Computed values

Formula; Symmetry; System; Functional; Remark; Formation enthalpy [eV]
rhombohedral Rh3Cu5; R-3m; Rh(Cu) (q = 0) (site 2 of 3), Cu-rich limit, 32-atom supercell; PBEsol; -; -0.21
tetragonal CsMg4As3; P4/mmm; V(Cs) (q = 0), 32-atom supercell, elemental reference states; SevenNet-l3i5 (machine-learned potential); -; 1.88
trigonal Ba3CaSn2O9; P-3m1; V(Ba) (q = 0) (site 2 of 2), 30-atom supercell, elemental reference states; MACE-MPA-0 (machine-learned potential); -; 8.35
Zr2TiPdTe8; -; Ti(Zr) (q = 0) (site 1 of 2) in a sheet, 36-atom supercell, elemental reference states; r2SCAN+D3(BJ); -; 0.78
rhombohedral TiMo7; R-3m; V(Mo) (q = 0) (site 3 of 3), Ti-rich limit, 32-atom supercell; PET-OMat-S (machine-learned potential); -; 3.36
trigonal Nb4VC2N3; P3m1; Vac(Nb) (q = 0) (site 4 of 4), 40-atom supercell, elemental reference states; HSE06; doubtful: it includes the strain energy of another functional's geometry; 4.16
orthorhombic Zr3AlS; Cmcm; S(i) (q = 0), 30-atom supercell, elemental reference states; PBEsol; -; -0.89
MgCu6Si2; P4/mmm; neutral Mg vacancy, 36-atom cell, from the pure elements; HSE06; doubtful: it includes the strain energy of another functional's geometry; 1.99
monoclinic HfTi4C2N3; C2/m; N(C) (q = 0), 30-atom supercell, elemental reference states; PBEsol; -; -1.81
cubic SrPdAg4; F-43m; O(i) (q = 0), 24-atom supercell, elemental reference states; PBEsol; -; -1.46
triclinic K2B2Se7; P-1; V(B) (q = 0), 44-atom supercell, elemental reference states; PBEsol; -; 1.81
tetragonal BeCu2Cl4; I-42m; V(Cu) (q = 0), 35-atom supercell, elemental reference states; PBEsol+D3(BJ); doubtful: it includes the strain energy of another functional's geometry; -0.26
Li2RhGa; F-43m; neutral Rh-on-Ga antisite, 32-atom cell, from the pure elements; rSCAN; doubtful: it includes the strain energy of another functional's geometry; 1.74
Ga4NPAs2; P-4m2; neutral N interstitial, 32-atom cell, from the pure elements; r2SCAN+D4; -; 0.29
monoclinic In3AlP3As; Cm; In(Al) (q = 0) (next to 3 As and 1 P), 32-atom supercell, elemental reference states; r²SCAN; -; 0.67
MgZnGa6; P4/mmm; neutral Ga vacancy (next to 8 Ga and 4 Mg), 32-atom cell, from the pure elements; HSE06; doubtful: it includes the strain energy of another functional's geometry; 0.03